DFT results

compound & case & method & remark & result \\
\hline
hydroxylated m-HfO₂(-111) slab with 2.3 singly coordinated and 2.3 bridge-bonded OH groups per nm² of surface & surface O atom (bonded to 3 Hf, and to Mo of the adsorbate; 1.1 Å below the adsorbate-free surface's top heavy atom) beside the adsorbed product of the step O-MoCl4* + H2O → O-MoCl3(OH)* + HCl (earlier: MoCl5 binds at O-H and loses Cl as HCl), areal coverage of 0.76 per square nanometer & PBEsol ΔSCF on r²SCAN+rVV10 geometries & its lab check passed, but had no case like this; the product may have lower forms & binding energy Eb of the oxygen 1s level with respect to the vacuum level of the surface without adsorbates (calibrated to one measured line) 535.88 eV; oxygen 1s core-electron binding energy shift (ΔCEBE) from the same level in the substrate 0.54 eV \\
bare anatase-phase TiO₂ (101) substrate & surface O atom (bonded to 2 Ti, and to Ga of the adsorbate; level with the adsorbate-free surface's top heavy atom) beside intact adsorbed GaMe3, areal coverage of 0.86 per square nanometer & PBEsol ΔSCF on r²SCAN+rVV10 geometries & its lab check passed, but had no case like this & binding energy Eb of the oxygen 1s level with respect to the vacuum level of the surface without adsorbates (calibrated to one measured line) 535.80 eV; oxygen 1s core-electron binding energy shift (ΔCEBE) from the same level in the substrate 0.13 eV \\
La₂O₃(0001) (hexagonal, hydroxylated, 10.0 OH/nm²) & surface O atom (bonded to H and 2 La; accepting an H bond from O; 0.2 Å above the adsorbate-free surface's top heavy atom) beside the adsorbed product of the step O-Ta(NMe2)4* + H2O → O-Ta(NMe2)3(OH)* + HNMe2 (earlier: Ta(NMe2)5 binds at O-H and loses NMe2 as HNMe2), areal coverage of 0.83 per square nanometer & HSE06 ΔSCF on r²SCAN+rVV10 geometries & its lab check passed, but had no case like this; one of several forms of this termination; the surface is metastable, as it has a lower form; the product may have lower forms; a little less sure, as it converged slowly & binding energy Eb of the oxygen 1s level with respect to the vacuum level of the surface without adsorbates (calibrated to one measured line) 534.40 eV \\
hydroxylated wurtzite ZnO(0001), with 5.6 bridging OH per nm² & surface O atom (bonded to H and Zn, and to Ga of the adsorbate; donating an H bond to O; 0.6 Å above the adsorbate-free surface's top heavy atom; one of 2 alike) beside reacted GaEt3 (split into C4H10Ga (on O) and C2H5 (on Zn)), coverage 0.92 per nm² & HSE06 ΔSCF on r²SCAN+rVV10 geometries & its lab check passed, but had no case like this; the slab has an unscreened polarization field; the slab's own field lowers the top's lines by roughly 0.2 eV against the substrate's; other products may be lower & binding energy Eb of the oxygen 1s level with respect to the vacuum level of the surface without adsorbates (calibrated to one measured line) 534.41 eV; oxygen 1s core-electron binding energy shift (ΔCEBE) from the same level in the substrate 1.30 eV \\
amorphous Al₂O₃ surface at a coverage of 7.2 OH per nm² & O atom (bonded to C and Hf; O-C 1.43 Å, O-Hf 1.97 Å; one of 2 alike) of intact adsorbed Hf(OtBu)4, areal coverage of 0.45 per square nanometer & HSE06 ΔSCF on r²SCAN+rVV10 geometries & its lab check passed, but had no case like this; one small patch, and a learned potential made the glass; the surface is metastable, as it has a lower form; partly dissociated, with a bond stretched by over 18%; a bond of the surface opens & binding energy Eb of the oxygen 1s level with respect to the vacuum level of the surface without adsorbates (calibrated to one measured line) 535.40 eV; oxygen 1s core-electron binding energy shift (ΔCEBE) from the same level in the substrate -0.59 eV \\
amorphous Ta2O5 with 4.7 OH per nm² & surface O atom (bonded to 2 Ta, and to Zr of the adsorbate; 1.7 Å below the adsorbate-free surface's top heavy atom) beside the adsorbed product of the step O-Zr(NMe2)3* + H2O → O-Zr(NMe2)2(OH)* + HNMe2 (earlier: Zr(NMe2)4 binds at O-H and loses NMe2 as HNMe2), coverage 0.79 per nm² & PBEsol ΔSCF on r²SCAN+rVV10 geometries & its lab check passed, but had no case like this; one small patch, and a learned potential made the glass; the surface is metastable, as it has a lower form; one NMe2 had taken a further hydrogen beforehand, which the equation doesn't show; the product may have lower forms & binding energy Eb of the oxygen 1s level with respect to the vacuum level of the surface without adsorbates (calibrated to one measured line) 535.25 eV; oxygen 1s core-electron binding energy shift (ΔCEBE) from the same level in the substrate -0.09 eV \\
pristine p(2×2)-reconstructed Ge(100) with buckled dimers & O atom (bonded to O, and to Ge of the surface; one of 2 alike) of intact adsorbed O2, areal coverage of 0.78 per square nanometer & HSE06 ΔSCF on r²SCAN+rVV10 geometries & at best metastable, as a reacted form is lower; less sure, as electrons probably drifted into a level that the hole pulls down & binding energy Eb of the oxygen 1s level with respect to the vacuum level of the surface without adsorbates (calibrated to one measured line) 535.65 eV \\
hydroxylated monoclinic ZrO2(-111), with 4.5 bridging OH per nm² & O atom (bonded to C; accepting an H bond from O) of intact adsorbed RuCpEt(CO)2, coverage 0.75 per nm² & r²SCAN ΔSCF on r²SCAN+rVV10 geometries & its lab check passed, but had no case like this & binding energy Eb of the oxygen 1s level with respect to the vacuum level of the surface without adsorbates (calibrated to one measured line) 538.51 eV; oxygen 1s core-electron binding energy shift (ΔCEBE) from the same level in the substrate 3.85 eV; O 1s initial-state shift vs. the substrate line 3.06 eV; final-state contribution to the O 1s core-level shift relative to the substrate peak 0.79 eV \\
α-cristobalite SiO2(101) with 4.9 single silanols per nm² & O atom (in C8H19HfN2O2; bonded to C and Hf; one of 2 alike) of the adsorbed product of the step O-Hf(NEtMe)3* + AcOH → O-Hf(NEtMe)2(OAc)* + HNEtMe (earlier: Hf(NEtMe)4 binds at O-H and loses NEtMe as HNEtMe), coverage 0.61 per nm² & r²SCAN ΔSCF on r²SCAN+rVV10 geometries & its lab check passed, but had no case like this; the product may have lower forms & binding energy Eb of the oxygen 1s level with respect to the vacuum level of the surface without adsorbates (calibrated to one measured line) 537.65 eV; oxygen 1s core-electron binding energy shift (ΔCEBE) from the same level in the substrate -0.32 eV; O 1s initial-state shift vs. the substrate line -0.09 eV; final-state contribution to the O 1s core-level shift relative to the substrate peak -0.23 eV \\
clean (111) facet of bixbyite-structured In₂O₃ & O atom (bonded to H and C, and to In of the surface; donating an H bond to O) of intact adsorbed hexafluoroacetylacetone (enol), areal coverage of 0.56 per square nanometer & HSE06 ΔSCF on r²SCAN+rVV10 geometries & its lab check passed, but had no case like this & binding energy Eb of the oxygen 1s level with respect to the vacuum level of the surface without adsorbates (calibrated to one measured line) 538.04 eV; oxygen 1s core-electron binding energy shift (ΔCEBE) from the same level in the substrate 3.13 eV \\
orthorhombic Hf0.5Zr0.5O2 between TiN(111) electrodes with 5.6 more O per nm² & O atom (bonded to 2 Ti at 2.02 Å and 2 Zr at 2.08 to 2.80 Å; 2.3 Å from the defect's centre; 1.4 Å outside the electrode's outer plane that the polarization points away from) at interstitial F (2.1 Å into the orthorhombic Hf0.5Zr0.5O2 from the electrode's outer plane that the polarization points away from) in a stack & r²SCAN ΔSCF & atoms' shifts narrowly missed their lab check; one small model of the interface; the oxide has a head-to-head domain wall; the oxide's binding energies are probably too high & Fermi-level-referenced O 1s binding energy (calibrated with one measured line) 530.43 eV \\
β-Si3N4(0001) with 6.0 NH2 and 6.0 NH per nm² & O atom (in C5CrO5; bonded to C; 5.1 Å above the adsorbate-free surface's top heavy atom) of the adsorbed product of the step Cr(CO)6 → Cr(CO)5* + CO, coverage 0.67 per nm² & PBEsol ΔSCF on r²SCAN+rVV10 geometries & its lab check passed, but had no case like this; the product may have lower forms & binding energy Eb of the oxygen 1s level with respect to the vacuum level of the surface without adsorbates (calibrated to one measured line) 536.80 eV \\
(NH₂ + H)/Si(100)-(2×1) (one pair per dimer, all NH₂ on one side of the row) & O atom (in CH2O2; bonded to H and C) of reacted HCOOH (inserted into a surface Si-Si bond), areal coverage of 0.85 per square nanometer & PBEsol ΔSCF on r²SCAN+rVV10 geometries & other products may be lower & binding energy Eb of the oxygen 1s level with respect to the vacuum level of the surface without adsorbates (calibrated to one measured line) 536.78 eV \\
bare Mo(110) slab & O atom (bonded to C; one of 3 alike) of intact adsorbed Cr(CO)6, areal coverage of 0.89 per square nanometer & PBEsol ΔSCF on r²SCAN+rVV10 geometries & its lab check passed, but had no case like this; a charge-transfer final state, so the main line may lie higher & O 1s core-level binding energy relative to EF (calibrated against one experimental peak) 532.77 eV \\